[DFT (PBEsol)] ZrNiSb (zirconium nickel antimonide) (P6₃mc), in the TiNiSb lattice: density of electronic states g(E) within roughly 0.2 eV on either side of the Fermi level = 0.482 states/eV per atom, ħω_p (directional average) = 2.522 eV, free-carrier plasma energy in the ab plane = 1.471 eV, bare c-axis plasma frequency ω_p,c = 3.841 eV, ρ_0λ averaged over transport directions = 24.03 10⁻¹⁶ Ω m², ρλ figure of merit for basal-plane transport = 73.57 10⁻¹⁶ Ω m²
[DFT-LDA] AuIn₃P₂Te₂ (P4̄m2): formation enthalpy = -0.16 eV per atom
[vdW-DF-cx] NbNi₆Ge (niobium nickel germanide) (P6̄m2): density of electronic states g(E) within roughly 0.2 eV on either side of the Fermi level = 0.459 states/eV per atom
[LDA+U] PdO₂ (palladium oxide) (P3̄m1) (remark: doubtful: it relaxed to a cell whose proportions differ from the given one's by over 8%): B_0 = 111 GPa
[HSE06 hybrid DFT] K₃Hf₂ZrTe₆ (potassium hafnium zirconium telluride) (Cm): volume = 31.1 Å^3/atom
[DFT (PBEsol)] In2BC2 (I4/mmm): softest optical mode frequency at q = 0 (negative if unstable) = 91.63 1/cm
[PBEsol+D3(BJ)] Cu₂CdSnS₂TeSe (P1): calculated bandgap = 0.00 eV
[r2SCAN meta-GGA] CsGaC₂S₆ (R3̄): density = 2.776 g cm⁻³, average nearest-neighbor distance = 1.970 Å, lattice parameter along the a axis = 5.829 Å, lattice parameter c = 25.55 Å, average of the 6 shortest interatomic distances from the Ga site = 2.490 Å